Computed values

crystal  space group  theory  remark  ΔEf [eV per atom]
ScZnGaGe  Pmmm  DFT (r2SCAN)  -  -0.4
monoclinic RbAlTe2  C2/c, #15  vdW-DF3-opt1  doubtful: it includes the strain energy of another functional's geometry  -0.8
AgCuS  Cmcm  MACE-MPA-0 (machine-learned potential)  -  -0.1
hexagonal MgAu6In  P-6m2, #187  DFT-PBEsol  -  -0.3